Computed values

1. hexagonal Ni5Sc [P6/mmm]: vdW-DF-cx (remark: doubtful: it includes the strain energy of another functional's geometry) ΔE_f -0.26 eV per atom
2. rhombohedral RhKSe2 [R3m]: LDA (remark: doubtful: it includes the strain energy of another functional's geometry) ΔE_f -0.74 eV per atom
3. Rh4Cu3Ag2 [Imm2]: r2SCAN+rVV10 (remark: doubtful: it includes the strain energy of another functional's geometry) ΔE_f 0.19 eV per atom
4. monoclinic Sc3Y3AsS5 [Cm]: r2SCAN+SOC ΔE_f -2.13 eV per atom
5. tetragonal YCaCu2NaS4 [P-42m]: r2SCAN ΔE_f -1.21 eV per atom
6. monoclinic CuScSe2 [P2/m]: LDA ΔE_f -1.17 eV per atom
7. Ni7Nb6 μ phase: r2SCAN ΔE_f -0.21 eV per atom
8. monoclinic Fe2Rh2Ca2As3P [C2]: LDA (remark: doubtful: it includes the strain energy of another functional's geometry) ΔE_f -0.75 eV per atom
9. tetragonal AgCuPt8 [P4/m]: HSE06 ΔE_f -0.05 eV per atom
10. Sr2MoAgO6 [C2/m]: r2SCAN ΔE_f -2.27 eV per atom
11. tetragonal ThOPo [P4/nmm]: rVV10 ΔE_f -2.56 eV per atom
12. monoclinic In2SrBa2As4 [C2/m]: r2SCAN ΔE_f -1.06 eV per atom
13. orthorhombic Zn6Ag5Au [Cmmm]: vdW-DF2 (remark: doubtful: it includes the strain energy of another functional's geometry) ΔE_f 0.10 eV per atom
14. triclinic ZrHfSe4I4 [P1]: rev-vdW-DF2 ΔE_f -1.06 eV per atom
15. Sr4ZnIn3 [P4/mmm]: LDA (remark: doubtful: it includes the strain energy of another functional's geometry) ΔE_f -0.41 eV per atom
16. triclinic Mg2Sn2Pb4Te7S [P1]: HSE06 ΔE_f -0.54 eV per atom